## Mn diffusion in bulk hcp Ru
GGA-PBEsol results
remark: the same calculation in r2SCAN missed its lab check
Q = E_f + Em (E_f = 0 if no defect must form): 5.26 eV

## hexagonal gallium nitride, P_N-Be_i associate, charge +1, spin 1/2, about Cs symmetry, nucleus: Be with 2 N at 1.73 Å, 1 P at 2.09 Å and 5 Ga at 2.23 to 2.42 Å, part of the defect and with the most spin
HSE results
remark: this charge is never the stable one
isotropic hyperfine coupling constant for ⁹Be: -74.6 MHz
axial component b of the beryllium-9 hyperfine tensor (A∥ = A_iso + 2b): -4.63 MHz
⁹Be nuclear quadrupolar coupling constant CQ: 0.47 MHz
η_EFG: 0.10
Voronoi atomic spin population ρ: 0.351 electrons
Ns↑ − Ns↓ in the atom's PAW sphere: 0.053 electrons

## aqueous [NbO(H3SiO4)2(OH)(H2O)2], distorted octahedral, singlet, ligand bound by 2 O, protonated at O ×6; ligand, in any protonation state: silicate
B3LYP-D4/C-PCM with no outer waters results
distance from Nb to the nearest O donor atom of the ligand: 1.949 Å
longest Nb–O ligand donor-atom distance: 1.977 Å
Nb–O(oxo) bond distance: 1.731 Å
Nb–OH bond length: 1.986 Å
shortest Nb–O(aqua) bond length: 2.251 Å
Nb–H2O bond length (max): 2.480 Å

## InAlP2 (space group P-4m2) in which Zn replaces 3.12% of the Al atoms (3.4×10²⁰ cm⁻³), chemically ordered alloy, periodic neutral impurities, r2SCAN lattice of the undoped host, spin-orbit coupling neglected
TASK on r²SCAN geometries results
remark: the same calculation in HSE06 missed its lab check
optical (conductivity) effective mass of holes: 0.589 mₑ
intraband plasma frequency: 0.893 eV

## decomposition of adsorbed SiBr3Cl to adsorbed SiBr3 and adsorbed Cl on the silicon-terminated (10-11) face of hexagonal MoSi2
r²SCAN+rVV10//rev-vdW-DF2 results
remark: not checked against measurements; the surface itself rearranges
ΔE of reaction with adsorbates at infinite separation: -1.08 eV

## amorphous Ga2O3, reaction Ga-O + HF → Ga-F + H-O of one molecule with one Ga-O bond, at one 1.9 Å bond picked as typical, with the attacked Ga bonded to 4 O, and the leaving O to 3 Ga at angles of 101° and 137° to the bond
r²SCAN+rVV10 results
remark: a learned potential made the glass; other bonds change too; the molecule falls apart with no barrier; includes a lasting rearrangement of the glass
ZPE correction to the reaction energy (from the gas-phase molecule and pristine glass): 0.12 eV

## HfSi(210) surface reaction SiH4* → SiH3* + H* (Si-terminated slab, cell edges b < c < a)
rev-vdW-DF2 results
remark: this method missed its lab check
forward barrier Ea,fwd, referenced to the adsorbed reactant: 0.19 eV
energy of the activated complex relative to the reactant in the gas phase: -1.01 eV

## α-cristobalite SiO2(101) surface with 4.9 single silanol groups per nm², N atom (in C6H18N3Zr; bonded to 2 H and Zr; accepting an H bond from O) of the adsorbed product of the step O-Zr(NEtMe)3* + NH3 → O-Zr(NH2)(NEtMe)2* + HNEtMe (earlier: Zr(NEtMe)4 binds at O-H and loses NEtMe as HNEtMe), θ = 0.61 nm⁻²
r²SCAN+rVV10 results
remark: the product may have lower forms
N-H bond length (min): 1.01 Å
max. N-H bond distance: 1.02 Å
length of the N–Zr bond: 2.13 Å
accepted H-bond length (H···acceptor, O donor): 1.65 Å
perpendicular height above the outermost heavy atom of the adsorbate-free substrate: 1.5 Å